Calculations on a Hf atom (bonded to 6 O at 2.01 to 2.31 Å and 1 F at 2.08 Å; bonded to the added F; 2.7 Å into the orthorhombic Hf0.5Zr0.5O2 from the electrode's outer plane that the polarization points towards) at F on O's site (3.8 Å into the orthorhombic Hf0.5Zr0.5O2 from the electrode's outer plane that the polarization points towards) in a stack of TiN(111)/o-Hf0.5Zr0.5O2/TiN(111) capacitor with 5.6 excess O atoms/nm² with r²SCAN ΔSCF (remark: atoms' shifts narrowly missed their lab check; one small model of the interface; the oxide has a head-to-head domain wall; without the defect, a final state screened by an electron from the metal, up to 1 eV under the poorly screened one; a final state screened by an electron from the metal, up to 1 eV under the poorly screened one; the frozen core made Hf's shifts 21% too large in test molecules) yield an EB(Hf 4f, with defect) − EB(Hf 4f, same atom without defect) of -0.08 eV.

With r²SCAN, we obtain for an O atom (neighbours Ga at 1.85 Å (which has 4 O), Ga at 1.91 Å (4 O), In at 2.32 Å (6 O); 3.11 Å from the defect) at an O vacancy with one H 4.1 Å away (charge 0; as H on metal; the missing O was bonded to 1 In and 2 Ga; the metals nearest to the vacant site are In at 1.7 Å, Ga at 2.3 Å, Zn at 2.3 Å, Zn at 3.8 Å and Ga at 3.8 Å) in low-density amorphous structure of InGaZnO4 at 4.75 grams per cubic centimetre (remark: not checked against measurements; a learned potential made the glass; this form is never the stable one in HSE06) a contact hyperfine parameter for O-17 of -70.0 MHz, a ¹⁷O HFC tensor principal value of least magnitude of -59.0 MHz, a ¹⁷O hyperfine principal value (intermediate in magnitude) of -60.0 MHz and a ¹⁷O hyperfine principal value (largest in magnitude) of -91.0 MHz.

With PBEsol, we obtain for carbon hopping between interstitial positions in cubic BAs in F-43m, no. 216 (path: the lowest for long-range travel, charge -2) (remark: an unconfirmed saddle; not checked against measurements) an activation energy for migration of 1.43 eV, a migration volume (positive if pressure raises the barrier) of 0.2 Å³, a strain derivative of the migration barrier for biaxial strain in the (001) plane (tensile positive), minimum over orientations of -49 meV/%, a maximum ∂Em/∂ε_biax over orientations, (001) plane, tensile strain positive of 91 meV/%, a min. dE_m/dε over orientations (uniaxial stress ∥ [110], tensile ε > 0) of -60 meV/% and a maximum strain derivative of the migration barrier over orientations, uniaxial stress along [110] (tensile strain positive) of 123 meV/%.

Calculations on an O atom (bonded to 1 In, 1 Ga and 1 Zn; 3.79 Å from the defect) at an O vacancy with one H 2.8 Å away (charge -1; as H on metal; the missing O was bonded to 3 In; the metals nearest to the vacant site are In at 1.6 Å, In at 1.8 Å, In at 2.3 Å, In at 3.2 Å and Ga at 3.6 Å) in amorphous In-Ga-Zn oxide (In:Ga:Zn = 3:1:1) with HSE06 on r²SCAN geometries (remark: such values missed their lab check; a learned potential made the glass; it may ionize in a larger cell; metals trap two of the electrons, and in HSE06 such forms are almost never as stable as charge +1) yield a nuclear quadrupole coupling constant C_Q of ¹⁷O of 4.37 MHz.

Calculations on the antipolar Pbca phase of Hf0.5Zr0.5O2 with Al and Ta substituted on 6.25% and 6.25% of the cation sites, respectively (in-plane lattice fixed to the polar phase's (001) plane at -2% biaxial strain, most stable orientation of this phase, one Hf14Zr14Al2Ta2O64 special quasirandom structure) with PBEsol (remark: not checked against measurements) yield a relative energy with respect to the ferroelectric Pca2_1 film of -13.4 meV per formula unit.

Calculations on the cleavage of the Zr–O bond by aqueous OH⁻ in the Zr(OH)3-OZr(OH)3 cluster model of ZrO2 (no additional explicit H2O molecules, 1 mol/L etchant, hydrolytic route) with ωB97M-V/SMD//B3LYP-D4 (remark: this method missed its lab check; the metal has fewer neighbors than in many solids, so may react far more easily than its film; the metal may hold too few waters; with so few waters the barrier may be far off; ωB97M-V's barriers on metals are below measured ones; forms with a further bridge, which can be much lower, were left out) yield a gas-phase electronic energy component of the Gibbs free energy of activation at 25 °C of 87.4 kJ/mol, a continuum solvation term of the activation Gibbs energy ΔG‡ at 25 °C of -16.4 kJ/mol, a ΔZPVE term in ΔG‡ (25 °C) of 5.4 kJ/mol, a thermal enthalpy contribution to the Gibbs free energy of activation at 25 °C of -6.0 kJ/mol and a −TΔ‡S (25 °C) of 12.2 kJ/mol.

With r²SCAN+rVV10, we obtain for the band of the symmetric C-H stretch of CH2 bonded to two C (mixed with the C-H stretch of CH2 bonded to two C; one mode per cell) at the reacting site after the step Ru(chd)(CO)3 → Ru(chd)(CO)2* + CO (chd = 1,3-cyclohexadiene) on β-Si3N4(0001) with surface densities of 6.0 nm⁻² for NH2 and 6.0 nm⁻² for NH (supercell cross-section 1.5 nm²) (remark: the product may have lower forms) a bond length averaged over the stretching bonds of 1.100 Å and a bond-projected interatomic force constant in Cartesian coordinates of 27.8 eV/Å².

With LAK on r²SCAN geometries, we obtain for cubic BN (F-43m) with a 6.25% C fraction on the B sublattice (5.3×10²¹ cm⁻³) (ordered neutral dopants, r2SCAN lattice parameters of the pristine host, site symmetry 3m, spin-orbit coupling neglected) (remark: not checked against measurements; the valence band edge is ill-defined) a mean energy of the minority-spin C p level in the conduction band (above the valence band edge) of 5.81 eV, a bottom of the minority-spin C p level in the conduction band (above the valence band edge) of 5.16 eV, a top of the minority-spin C p level in the conduction band (above the valence band edge) of 6.05 eV, a filling of the minority-spin C p level in the conduction band of 0.0 % and a share on C of the minority-spin C p level in the conduction band of 44 %.

With r²SCAN, we obtain for cleavage through a sheet of Ti on Rh sites in the (111) plane of Rh in Fm-3m (4.0 Ti per nm² or 1 per 4 primitive cells of the plane, neutral cell, cut between atomic planes 2.19 Å apart) (remark: r2SCAN probably overstates the clean faces' magnetism) a rigid-body separation energy E_sep at a crack opening of 0.25 Å of 0.435 J/m², a rigid-body separation energy E_sep at a crack opening of 0.45 Å of 1.096 J/m², a rigid-body separation energy E_sep at a crack opening of 0.49 Å of 1.236 J/m², a rigid-body separation energy E_sep at a crack opening of 0.65 Å of 1.789 J/m², a rigid-body separation energy E_sep at a crack opening of 0.9 Å of 2.567 J/m² and a rigid-body separation energy E_sep at a crack opening of 1.4 Å of 3.677 J/m².

Calculations on the surface step with line direction [3-31] on the (110) plane of WSi2 (C11b, unreconstructed, monolayer-high step from a (5 4 -3) stepped slab, terraces 10.2 Å across, W with coordination number 6 at a 3.13 Å cutoff) with PBEsol yield an outward relaxation perpendicular to the vicinal surface relative to the bulk-terminated position of -0.14 Å, a mean signed deviation of bond lengths from their bulk values of -3.6 % and an occupied d-band center relative to the Fermi level of -2.27 eV.

Calculations on interstitial chlorine in cubic La2O3 in Ia-3, no. 206 (growth conditions chosen to minimise the dopant's formation energy, Cl chemical potential -1.88 eV referenced to the element) with r²SCAN with HSE06 band edges (remark: a lower state may be missing; the guest may have taken a host atom's site; not checked against measurements) yield a charge-state -1 formation energy (EF at the VB maximum) of 4.32 eV and a formation energy with the Fermi level at midgap of 1.86 eV.

Calculations on an O atom (bonded to C, and to Mo of the surface) of intact adsorbed Cr(CO)6 on pristine Mo(110) (adsorbate coverage of 0.89 per nm²) with r²SCAN ΔSCF on r²SCAN+rVV10 geometries (remark: not checked against measurements) yield an O 1s binding energy shift relative to O bonded to C in gas-phase Cr(CO)6 (work function of the adsorbate-free surface added) of -4.75 eV, an O 1s BE shift, initial-state part (adsorbate-free surface WF added, reference: O bonded to C in gas-phase Cr(CO)6) of -1.44 eV and an O 1s BE shift due to final-state effects, referenced to O bound to C in Cr(CO)6 vapor (WF of the adsorbate-free surface added to the BE) of -3.31 eV.